{"formula": "rutile TiO2 with 2 Al for Ti and 1 O vacancy in 8 formula units", "case": "one quasi-random cell, stress-free, space group Cm", "xc": "GGA-PBEsol", "remark": "not checked against measurements", "lowest zone-center optical phonon (23-atom cell, no LO-TO splitting) [cm-1]": 83, "highest zone-center optical phonon (23-atom cell, no LO-TO splitting) [cm-1]": 851}
{"formula": "r-TiO2 (rutile phase)", "case": "(001) epilayer at 25% of the pseudomorphic strain on IrO2, SG P42/mnm", "xc": "GGA-PBEsol", "remark": "not checked against measurements", "lowest zone-center optical phonon (24-atom cell, no LO-TO splitting) [cm-1]": 25, "highest zone-center optical phonon (24-atom cell, no LO-TO splitting) [cm-1]": 806}
{"formula": "(001)-oriented TiO2/SiO2 superlattice in the rutile structure", "case": "1 and 3 cation planes in turn, stress-free, space group Cmmm", "xc": "GGA-PBEsol", "remark": "not checked against measurements", "lowest zone-center optical phonon (12-atom cell, no LO-TO splitting) [cm-1]": 136, "highest zone-center optical phonon (12-atom cell, no LO-TO splitting) [cm-1]": 895}
{"formula": "(100)-oriented TiO2/HfO2 superlattice in the rutile structure", "case": "stacking: 3/3 cation planes, applied stress: none, space group: P2", "xc": "GGA-PBEsol", "remark": "not checked against measurements", "lowest zone-center optical phonon (36-atom cell, no LO-TO splitting) [cm-1]": 70, "highest zone-center optical phonon (36-atom cell, no LO-TO splitting) [cm-1]": 815}
{"formula": "anatase TiO2 co-doped with 1 La substituting for Ti and 1 interstitial Li per 8 formula units", "case": "space group P1, fully optimized lattice, most stable atomic arrangement found", "xc": "GGA-PBEsol", "remark": "not checked against measurements", "lowest zone-center optical phonon (25-atom cell, no LO-TO splitting) [cm-1]": 55, "highest zone-center optical phonon (25-atom cell, no LO-TO splitting) [cm-1]": 845}
{"formula": "rutile TiO2 with 1 Mg for Ti and 1 O vacancy in 8 formula units", "case": "lowest arrangement found, (001) film at -2% biaxial strain, space group Cm", "xc": "GGA-PBEsol", "remark": "not checked against measurements", "lowest zone-center optical phonon (23-atom cell, no LO-TO splitting) [cm-1]": 29, "highest zone-center optical phonon (23-atom cell, no LO-TO splitting) [cm-1]": 856}
{"formula": "rock-salt MgO with 4 Sr for Mg in 16 formula units", "case": "one quasi-random cell, stress-free, space group Cm", "xc": "GGA-PBEsol", "remark": "not checked against measurements; its symmetry isn't settled", "lowest zone-center optical phonon (32-atom cell, no LO-TO splitting) [cm-1]": 20, "highest zone-center optical phonon (32-atom cell, no LO-TO splitting) [cm-1]": 646}
{"formula": "rutile TiO2 with 2 Al_Ti and 1 V_O per 16-f.u. cell", "case": "(110) epilayer, +2% biaxial strain, most stable atomic arrangement identified, sp. gr. Cm", "xc": "GGA-PBEsol", "remark": "not checked against measurements; the rutile cell can't hold a distortion that may lower it; for one orientation of the dopants", "lowest zone-center optical phonon (47-atom cell, no LO-TO splitting) [cm-1]": 37, "highest zone-center optical phonon (47-atom cell, no LO-TO splitting) [cm-1]": 870}
{"formula": "magnesium- and fluorine-doped TiO2 anatase (1 Mg in place of titanium and 2 F in place of oxygen in 8 formula units)", "case": "minimum-energy configuration among those examined, no residual stress, sp. gr. Cm", "xc": "GGA-PBEsol", "remark": "not checked against measurements", "lowest zone-center optical phonon (24-atom cell, no LO-TO splitting) [cm-1]": 60, "highest zone-center optical phonon (24-atom cell, no LO-TO splitting) [cm-1]": 864}
{"formula": "r-TiO2 (rutile phase)", "case": "coherent (101) epilayer on RuO2 substrate, SG P21/c", "xc": "GGA-PBEsol", "remark": "not checked against measurements", "lowest zone-center optical phonon (24-atom cell, no LO-TO splitting) [cm-1]": 40, "highest zone-center optical phonon (24-atom cell, no LO-TO splitting) [cm-1]": 816}
{"formula": "TiO2 in the rutile structure with Si occupying 1 of the Ti sites in 8 formula units", "case": "coherent (101) epilayer on RuO2 substrate, SG P-1", "xc": "GGA-PBEsol", "remark": "not checked against measurements", "lowest zone-center optical phonon (24-atom cell, no LO-TO splitting) [cm-1]": 76, "highest zone-center optical phonon (24-atom cell, no LO-TO splitting) [cm-1]": 820}
{"formula": "anatase TiO2 co-doped with 1 Ba substituting for Ti and 2 interstitial H per 8 formula units", "case": "space group P1, fully optimized lattice, most stable atomic arrangement found", "xc": "GGA-PBEsol", "remark": "not checked against measurements; its symmetry isn't settled", "lowest zone-center optical phonon (26-atom cell, no LO-TO splitting) [cm-1]": 25, "highest zone-center optical phonon (26-atom cell, no LO-TO splitting) [cm-1]": 3477}
{"formula": "rutile TiO2 with 2 Al for Ti and 1 O vacancy in 8 formula units", "case": "lowest arrangement found, (110) film clamped to the lattice of MoO2, space group P1", "xc": "GGA-PBEsol", "remark": "not checked against measurements", "lowest zone-center optical phonon (23-atom cell, no LO-TO splitting) [cm-1]": 84, "highest zone-center optical phonon (23-atom cell, no LO-TO splitting) [cm-1]": 877}
{"formula": "rutile TiO2 with 2 Al_Ti and 1 V_O per 16-f.u. cell", "case": "lowest arrangement found, (101) film strained 50% of the way to the lattice of IrO2, space group P1", "xc": "GGA-PBEsol", "remark": "not checked against measurements; the rutile cell can't hold a distortion that may lower it; functionals give different space groups; for one orientation of the dopants", "lowest zone-center optical phonon (47-atom cell, no LO-TO splitting) [cm-1]": 58, "highest zone-center optical phonon (47-atom cell, no LO-TO splitting) [cm-1]": 886}
{"formula": "perovskite-phase CaTiO3 with Sn occupying 6 of the Ti sites in 8 formula units", "case": "SG P21, 1 SQS cell, unstressed", "xc": "GGA-PBEsol", "remark": "not checked against measurements", "lowest zone-center optical phonon (40-atom cell, no LO-TO splitting) [cm-1]": 82, "highest zone-center optical phonon (40-atom cell, no LO-TO splitting) [cm-1]": 739}
{"formula": "perovskite SrTiO3 with 1 Ta for Ti and 1 N for O in 8 formula units", "case": "lowest arrangement found, stress-free, space group P1", "xc": "GGA-PBEsol", "remark": "not checked against measurements", "lowest zone-center optical phonon (40-atom cell, no LO-TO splitting) [cm-1]": 40, "highest zone-center optical phonon (40-atom cell, no LO-TO splitting) [cm-1]": 924}